First-principles data

Task: estimate the GFN1-xTB (tight binding) result for AgI (F-43m) (started as zinc blende).
Answer: energy difference ΔE with respect to the P4/nmm phase -197.8 meV per atom

Q: What does PBE+D3(BJ) give for WS3 (tungsten trisulfide) (P4/mbm, no. 127)?
A: The energy difference ΔE with respect to the P4/nmm phase is -91.02 meV per atom.